Calculated properties

Calculations on AuRu2Zr3 (space group P4/mmm, tetragonal) with DFT (r2SCAN) yield a volume of 18.2 Å3/atom.

Calculations on NdMg2Cu9 (space group P63/mmc) with DFT (r2SCAN) yield a volume of 14.5 Å3/atom.

Calculations on CrV2O6 (space group Pc) with r2SCAN+U yield a volume of 9.9 Å3/atom.

With DFT (r2SCAN), we obtain for La3PdIn12 (space group P4/mmm) a volume of 25.6 Å3/atom.

With DFT (r2SCAN), we obtain for BePa2Pt4Si3 (space group P-4m2, tetragonal) a volume of 16.8 Å3/atom.

With r2SCAN+rVV10, we obtain for Ac6MnS14Si2 (space group P3, trigonal) a volume of 25.1 Å3/atom.

With r2SCAN+rVV10, we obtain for TaC2H6SeCl5 (space group Cmc21) a volume of 17.0 Å3/atom.

With r2SCAN+U, we obtain for AsClO2V (space group P2_1/m, monoclinic) a volume of 15.4 Å3/atom.

With r2SCAN+rVV10, we obtain for La2Se3Y (space group Fddd, orthorhombic) a volume of 26.6 Å3/atom.

With r2SCAN+U+rVV10, we obtain for MnH2Cl2 (space group C2/m) a volume of 19.2 Å3/atom.

With r2SCAN+rVV10, we obtain for ordered Mg0.5Cd0.5Br2 (space group C2/m, monoclinic) a volume of 27.7 Å3/atom.

With DFT (r2SCAN), we obtain for Al14Cu3S24 (space group Cm, monoclinic) a volume of 17.9 Å3/atom.